Computed values

HSE06 on r²SCAN geometries run on amorphous In-Ga mixed oxide with a molar In-to-Ga ratio of 2:1, O atom (bonded to 2 In and 2 Ga; to 1 In and 2 Ga without the defect; 2.36 Å from the defect) at an O vacancy holding one H (charge -1; as H on metal; the missing O was bonded to 3 In and 1 Ga; nearest metals In at 1.9 Å, Ga at 2.1 Å, In at 2.1 Å, In at 2.6 Å and In at 3.3 Å) (remark: such values missed their lab check; a learned potential made the glass; the structure isn't a minimum in HSE06; it may ionize in a larger cell; metals trap two of the electrons, and in HSE06 such forms are almost never as stable as charge +1) finished: quadrupole coupling C_Q of ¹⁷O = 1.94 MHz
PBEsol ΔSCF on r²SCAN geometries run on monoclinic zirconia (space group P21/c, no. 14), C at the O position adjacent to La at the Zr position (CO–LaZr), charge -1, on the O site with 4 Zr at 2.15 to 2.27 Å, atom: O with 2 Zr at 1.99 to 2.10 Å and 1 La at 2.32 Å, 2.3 Å from the defect (remark: such values missed their lab check) finished: core-level O 1s binding-energy shift (relative to the same site in the perfect crystal) = -0.56 eV, core-level O 1s binding-energy shift (relative to the mean over O's sites in the perfect crystal) = -0.79 eV
r²SCAN+rVV10 run on TiO2-terminated tetragonal SrTiO3(001), initially bare, with 5.0 O per nm² each replaced by 2 Cl, 1.21 nm² cell (remark: a rebuilt layer, which a real surface needn't reach) finished: shift of the vacuum level from the unmodified surface (against the potential deep in the slab) = 0.88 eV
RPBE on rescaled rev-vdW-DF2 geometries run on atomic F overlayer on the Si-terminated (021) facet of ZrSi2, axes c < a < b, 4.9 F atoms/nm² (remark: the same calculation in rev-vdW-DF2 missed its lab check on pure metals) finished: mean adsorption energy per F atom (F taken from gaseous HF minus ½ H2, negative if exothermic) = -1.08 eV
r²SCAN+rVV10 run on Si(110) with adsorbed H covering the rest of the surface, band of the antisymmetric Sn-Cl stretch of Cl bonded to Sn (2 modes per cell) at the reacting site after the step SnCl4(g) → SnCl3* + Cl* (at two bonded surface atoms (bare Si and bare Si)), 1.3 nm² cell (remark: the product may have lower forms) finished: harmonic wavenumber of the band's lowest mode = 350 cm-1, harmonic wavenumber of the band's highest mode = 359 cm-1
r2SCAN meta-GGA run on amorphous In-Zn mixed oxide with a molar In-to-Zn ratio of 1:3, Zn atom (bonded to 4 O; 2.38 Å from the defect) at interstitial H (charge +1; as a hydroxyl; nearest metals Zn at 2.4 Å, Zn at 2.5 Å, In at 2.6 Å, In at 2.7 Å and In at 2.7 Å) (remark: such values missed their lab check; a learned potential made the glass) finished: quadrupole coupling C_Q of ⁶⁷Zn = 27.1 MHz, field-gradient asymmetry η = 0.64
G0W0@ωB97X-D3(BJ)//ωB97X-D3(BJ) run on gaseous TeH(SiMe3), name: hydrido(trimethylsilyl)tellurium finished: binding energy of occupied level 1 (counted from the highest, with levels of like energy grouped) = 8.1 eV
r2SCAN meta-GGA run on substitutional S on the Si sublattice with added H, close to the interface of SiO2 on Si(001) (model 3), 3.7 Å into the Si from interface 1 (remark: one site in one model; this method missed its lab check) finished: Si-H bond length (charge state +1) = 1.474 Å, harmonic Si-H stretch wavenumber (charge state +1) = 2260 cm-1, anharmonic Si-H stretch wavenumber (charge state +1) = 2189 cm-1, harmonic Si-D stretch wavenumber (charge state +1) = 1626 cm-1, anharmonic Si-D stretch wavenumber (charge state +1) = 1589 cm-1
r2SCAN meta-GGA run on substitutional fluorine impurity (F_O) in amorphous In-Ga-Zn-O of composition In:Ga:Zn = 2:1:2, at an O site originally bonded to Ga at 1.90 Å, In at 2.04 Å, In at 2.11 Å (remark: a learned potential made the glass; not checked against measurements; one site in one model) finished: Fermi level, counted upwards from the conduction band minimum, at which the ion takes two electrons and parts into a neutral O vacancy and a distant ion (charge +1) = 0.63 eV
HSE06 on r²SCAN+rVV10 geometries run on an α-In2Se3-type monolayer of AlInTe3 (Te-Al-Te-In-Te from the bottom), the polar form is the one with its fourfold metal below, in the reversed form with its fourfold metal above, on the polar form's lattice (remark: not checked against measurements) finished: computed band gap = 1.62 eV
optB86b-vdW on r²SCAN geometries run on Ta5N6 (space group P63/mcm, no. 193), Mo interstitial (Mo_i) (remark: not checked against measurements) finished: solution energy (against bulk Mo) = 2.44 eV
ωB97X-D3(BJ) run on the gas-phase abstraction Si(CH3)4 + F → Si(CH2)(CH3)3 + HF finished: C-H distance (reacting bond in the first reactant) = 1.10 Å, C-H Mayer bond order (reacting bond in the first reactant) = 0.93, Hirshfeld charge on the C at the reaction site in the first reactant = -0.24 e
r²SCAN+rVV10 run on one F atom on free-standing graphene with a six-atom hole (one ring) whose 6 rim atoms each carry one F (remark: r2SCAN+rVV10 missed the one such barrier measured; the atom probably desorbs more easily than it passes; changing places with one of the sheet's atoms may be far easier; changing places with one of the sheet's atoms is probably far easier) finished: barrier to pass through the sheet from where it lands = 2.82 eV
r²SCAN ΔSCF on r²SCAN+rVV10 geometries run on clean (001) face of TiSi2 in the C54 structure, Si atom (bonded to H and 3 N) of intact adsorbed SiH(NMe2)3, coverage 0.64 per nm² (remark: its lab check passed, but had no case like this; the thin slab distorts; the surface is metastable, as it has a lower form; the hole is probably overscreened in this small cell) finished: core-level Si 2p3/2 binding energy (from the Fermi level, calibrated to one measured line) = 102.03 eV, core-level Si 2p3/2 binding-energy shift (relative to the substrate's own line) = 3.06 eV, final-state (screening) part of the Si 2p3/2 shift (relative to the substrate's own line) = 1.76 eV
optB88-vdW//rev-vdW-DF2 run on reaction AlH3(N(CH3)3)* → AlH3* + N(CH3)3* on Al/Sc-terminated Al3Sc(111) precovered with 2.5 (MeCp) per nm², 2.03 nm² cell (remark: the same calculation in rev-vdW-DF2 missed its lab check on clean surfaces' barriers; the surface itself rearranges; the layer rearranges into a higher form than its reference, and a lower one may exist; may include a further rebuilding of the surface) finished: energy of the transition state relative to the gas-phase reactant = -0.43 eV
rev-vdW-DF2 run on single Ni-for-Si substitution 1.9 Å under the mixed Co–Si termination of CoSi2(110), Ni relaxes off the site (remark: this method missed its lab check on pure metals) finished: substitution energy (Ni taken from ferromagnetic solid Ni, Si returned to solid Si) = 0.88 eV, segregation energy (from the like site 3.8 Å deep, negative if this site is favored) = -0.07 eV
r²SCAN ΔSCF on r²SCAN+rVV10 geometries run on hydroxylated anatase TiO2(001) at a terminal OH coverage of 4.7 nm⁻², surface Ti atom (bonded to 6 O; 1.5 Å below the adsorbate-free surface's top heavy atom) beside intact adsorbed Hf(OMe)4, coverage 0.78 per nm² (remark: its lab check passed, but had no case like this; the real surface's full reconstruction is left out; less sure for a transition metal in a compound) finished: core-level Ti 2p3/2 binding-energy shift (relative to the substrate's own line) = -0.04 eV, initial-state part of the Ti 2p3/2 shift (relative to the substrate's own line) = -0.23 eV, final-state (screening) part of the Ti 2p3/2 shift (relative to the substrate's own line) = 0.19 eV
HSE06 ΔSCF on r²SCAN geometries run on amorphous In-Ga mixed oxide with a molar In-to-Ga ratio of 3:1, In atom (neighbours O at 2.08, 2.14, 2.19, 2.22, 2.22 and 2.23 Å; nearest metal In at 3.15 Å; 2.58 Å from the defect) at interstitial H (charge +1; as a hydroxyl; nearest metals In at 2.6 Å, In at 2.6 Å, In at 2.6 Å, In at 2.8 Å and In at 3.2 Å) (remark: not checked against measurements; a learned potential made the glass; includes a lasting rearrangement of the glass; without the cell's charged background, about 0.2 eV higher per unit of positive charge) finished: core-level In 3d binding-energy shift (relative to its element's mean in the defect-free film) = -0.31 eV
transition-state theory with Eckart tunneling on r²SCAN-D4//ωB97X-D3(BJ) run on the gas-phase reaction Ru(C2H5)Cp(CO)2 + Si(NH2)(OSiH3)3 → Ru(NHSi(OSiH3)3)Cp(CO)2 + C2H6, second reactant: a molecular model of an amino group on oxide; surface modeled: silicon oxynitride (remark: not checked against measurements) finished: log10 of the rate constant in cm³ molecule⁻¹ s⁻¹ (100 °C, high-pressure limit) = -45.4, log10 of the rate constant in cm³ molecule⁻¹ s⁻¹ (200 °C, high-pressure limit) = -39.5, log10 of the rate constant in cm³ molecule⁻¹ s⁻¹ (300 °C, high-pressure limit) = -35.6, log10 of the rate constant in cm³ molecule⁻¹ s⁻¹ (400 °C, high-pressure limit) = -32.9
r²SCAN+rVV10 run on NH2 on the bare RuO2(110) surface, coverage 0.85 per nm², intact (remark: the slab's magnetism is unchecked; the slab's magnetism is probably much exaggerated) finished: shortest bond from adsorbate N to surface Ru = 1.88 Å, largest change in N-H bond length on adsorption = -0.012 Å
PBEsol on HSE06 geometries run on wurtzite AlN (space group P63mc), W on Al's site, charge -1, spin 2, about Cs symmetry, nucleus: Al with 4 N at 1.85 to 1.91 Å, 2.92 Å from the atom with the most spin, mean of 2 alike (remark: sensitive to the k-mesh) finished: quadrupole coupling eQVzz/h of ²⁷Al = -3.71 MHz, net spin on the atom (in its Voronoi cell) = 0.105 electrons
HSE06 (relaxed in HSE06) run on vacant O site in amorphous In–W–Zn oxide (In:W:Zn = 3:1:2), mean over sites (remark: a learned potential made the glass; not checked against measurements) finished: lowest single-hop barrier (charge +2, the vacancy moves) = 0.66 eV
ωB97M-V/SMD//B3LYP-D4 run on aqueous oxidation of the Si-P bond of SiH2(OH)-PH2 (a cluster model of phosphorus-doped silicon) by H2O2 with F⁻, 3 further explicit waters, etchant at 1 mol/L, its parts already together, multistep oxidation (remark: this method missed its lab check) finished: gas-phase electronic part of the Gibbs energy barrier at 25 °C = -44.7 kJ/mol, continuum solvation part of the Gibbs energy barrier at 25 °C = 80.7 kJ/mol, zero-point part of the Gibbs energy barrier at 25 °C = -3.2 kJ/mol, thermal enthalpy part of the Gibbs energy barrier at 25 °C = -0.2 kJ/mol, entropic (-TΔS) part of the Gibbs energy barrier at 25 °C = 48.8 kJ/mol
DFT (PBEsol) run on perovskite polymorph of PbTiO3, (110) film at 0% biaxial strain, space group P1, pseudocubic axes a ≤ b (remark: not checked against measurements) finished: lattice constant a = 3.862 Å, lattice constant b = 4.088 Å, lattice constant c = 3.991 Å, volume per formula unit = 63.01 Å³, mean bond angle at the anions that join octahedra = 166.7 degrees, largest deviation of a cell angle from 90° = 0.4 degrees
LAK on r²SCAN geometries run on amorphous In-Zn mixed oxide with a molar In-to-Zn ratio of 5:1, O atom (bonded to 2 In and 1 Zn; 2.96 Å from the defect) at interstitial H (charge +1; as a hydroxyl; nearest metals In at 2.5 Å, In at 2.6 Å, In at 2.7 Å, In at 2.8 Å and Zn at 2.9 Å) (remark: such values missed their lab check; a learned potential made the glass) finished: quadrupole coupling C_Q of ¹⁷O = -3.47 MHz
r2SCAN meta-GGA run on amorphous Ga-Zn mixed oxide with a molar Ga-to-Zn ratio of 1:1, Ga atom (bonded to 4 O; 3.17 Å from the defect) at interstitial H (charge -1; as a hydroxyl; nearest metals Zn at 2.4 Å, Ga at 2.4 Å, Zn at 2.4 Å, Zn at 2.6 Å and Ga at 3.2 Å) (remark: such values missed their lab check; a learned potential made the glass; metals trap two of the electrons; includes a lasting rearrangement of the glass) finished: quadrupole coupling C_Q of ⁷¹Ga = 16.2 MHz, field-gradient asymmetry η = 0.23
DFT (PBEsol) run on Ti2AlN (space group P63/mmc, no. 194), MAX-phase structure, in shear on (0001) along [1-100], other stresses relaxed finished: true shear stress (at 1.4% shear strain) = 1.89 GPa, true shear stress (at 3.5% shear strain) = 4.63 GPa, true shear stress (at 7% shear strain) = 8.78 GPa, true shear stress (at 8.8% shear strain) = 10.3 GPa, true shear stress (at 10.5% shear strain) = 11.5 GPa, true shear stress (at 12.2% shear strain) = 12.0 GPa
RPBE run on Pb adatom on bare TiN(100) (remark: the same calculation in r2SCAN+rVV10 missed its lab check on barriers; the program warned about an electronic state) finished: hopping diffusion barrier in the easiest direction = 0.487 eV
RPBE on r²SCAN geometries run on NiAl (nickel monoaluminide) (space group Pm-3m, no. 221), Nb diffusion via vacancies, on Al's site, paired with a vacancy of Al (remark: the same calculation in r2SCAN missed its lab check; an upper bound) finished: activation energy of diffusion at a fixed vacancy concentration = 1.49 eV
ωB97M-V//ωB97X-D3(BJ) run on gas-phase insertion Ti(N(CH3)2)2Cl2 + SiCl2 → Ti(N(CH3)2)2(SiCl3)Cl (remark: this method missed its lab check on transition metals' reaction enthalpies) finished: reaction enthalpy at 298 K = -84.5 kJ/mol, Gibbs energy of reaction at 100 °C and 1 bar = -14.3 kJ/mol, Gibbs energy of reaction at 200 °C and 1 bar = 5.5 kJ/mol, Gibbs energy of reaction at 300 °C and 1 bar = 25.3 kJ/mol, Gibbs energy of reaction at 400 °C and 1 bar = 45.1 kJ/mol
G0W0@ωB97X-D3(BJ)//ωB97X-D3(BJ) run on gaseous Ni(allyl)(hfac), name: (allyl)(hexafluoroacetylacetonato)nickel (remark: not checked against measurements) finished: binding energy of occupied level 13 (counted from the highest, with levels of like energy grouped) = 14.7 eV, binding energy of occupied level 14 (counted from the highest, with levels of like energy grouped) = 14.8 eV, binding energy of occupied level 15 (counted from the highest, with levels of like energy grouped) = 15.1 eV, binding energy of occupied level 16 (counted from the highest, with levels of like energy grouped) = 15.4 eV, binding energy of occupied level 17 (counted from the highest, with levels of like energy grouped) = 15.6 eV, binding energy of occupied level 18 (counted from the highest, with levels of like energy grouped) = 15.8 eV
r2SCAN meta-GGA run on CdTe (cadmium telluride), As at the Te position adjacent to As at the Te position (AsTe–AsTe), charge +2, atom: As with 1 As at 2.45 Å and 3 Cd at 2.58 to 2.68 Å, part of the defect finished: Bader charge of As (ground state) = -0.47 e